crystal  symmetry  case  method  remark  result
CoPt2Ni  Pmmm  -  r2SCAN meta-GGA  doubtful: it includes the strain energy of another functional's geometry  formation energy -0.14 eV per atom
InSe  -  two-dimensional crystal  PBE+D3(BJ)  -  calculated band gap 1.68 eV
monoclinic PtPdTe4  P2/m, No. 10  -  PBE+D3(BJ)  -  mean distance from Te to its 3 nearest neighbours 2.709 Å
orthorhombic Fe4Co2AgAu  Pmmm, No. 47  1:1 superlattice  DFT (PBE)  -  calculated band gap 0.00 eV
C15 HfNi2  Fd-3m  -  optB88-vdW  -  calculated band gap 0.00 eV
orthorhombic CdZnO2  Pmc2_1, No. 26  -  DFT (PBEsol)  -  lattice constant a 3.380 Å; lattice constant b 5.990 Å; lattice constant c 5.491 Å; density 6.267 g/cm³; mean distance to the nearest neighbour 2.025 Å; mean distance from Cd to its 4 nearest neighbours 2.197 Å
TaWGeSi3  Cm  -  MS2  -  calculated band gap 0.00 eV
BiSbSe2Te  -  sheet, two layers, turned 180°, Se over Te  PET-MAD-S 1.6+D3(BJ) (machine-learned potential)  -  binding energy of the two layers 0.334 J/m²
InGaSTe  -  sheet, two layers, parallel, S over Ga  PBE+D3(BJ)  doubtful  electron affinity 3.71 eV
Ni2Cu2AlIn  P3m1  1 + 1 superlattice  RPBE  -  density of states within about 0.4 eV of the Fermi level 0.607 states/eV per atom
CdHgTe2  P3m1  -  DFT (PBEsol)  -  volume 34.6 Å³ per atom
In2Al2As2BiSb  Pmm2  1 + 1 superlattice  DFT (PBEsol)  -  volume 29.0 Å³ per atom
tetragonal ThNCl  P4/nmm, No. 129  -  PET-MAD-S 1.6 (machine-learned potential)  -  elastic constant C44 32.63 GPa; Poisson's ratio (Hill average) 0.268; longitudinal speed of sound in a polycrystal 4.219 km/s; transverse speed of sound in a polycrystal 2.376 km/s; elastic Debye temperature 292.2 K
CdF2  -  two-dimensional crystal, 2L, parallel orientation, F eclipsing F  PBE+D3(BJ)  -  ionization potential 8.85 eV
trigonal CoPt2Cu3  P3m1, No. 156  -  WC  -  density of states within about 0.4 eV of the Fermi level 0.685 states/eV per atom; spin polarisation near the Fermi level -47.31 %; largest spin moment on one atom 1.840 μB
monoclinic PtPdTe2Se2  P2/m, No. 10  1:1 superlattice  rSCAN  doubtful: it includes the strain energy of another functional's geometry  formation energy -0.35 eV per atom
GeBi2SeTe3  -  two-dimensional crystal, bilayer, parallel stacking, Te over Se  rev-vdW-DF2  -  lattice constant a 4.269 Å; mean distance to the nearest neighbour 3.000 Å; height between the outermost atoms 24.85 Å; spacing of the two layers' centres 13.86 Å
rhombohedral KLiTa2O6  R3, No. 146  -  DFT (PBE)  doubtful  hole mass (harmonic mean over directions) 1.873 m_e
monoclinic Co2Ni2SiGe3  Pm, No. 6  1:1 superlattice  DFT (PBEsol)  -  calculated band gap 0.00 eV
orthorhombic Ta2AsP  Imm2, No. 44  -  rSCAN  -  volume 16.5 Å³ per atom
trigonal TaZrNbN3  P3m1, No. 156  -  DFT (PBE)  -  density 10.06 g/cm³; mean distance to the nearest neighbour 2.215 Å; lattice constant a 3.167 Å; lattice constant c 7.733 Å; mean distance from Ta to its 6 nearest neighbours 2.198 Å
monoclinic HfTiTaNbN4  P2/m, No. 10  1:1 superlattice  RPBE  doubtful: it includes the strain energy of another functional's geometry  formation energy -1.12 eV per atom
AlInB4P4As2  P-4m2  1 + 1 superlattice  DFT (PBEsol)  -  volume 15.6 Å³ per atom
AlGaNP  Pc  2 + 2 superlattice  DFT-LDA  doubtful: it includes the strain energy of another functional's geometry  formation energy -0.64 eV per atom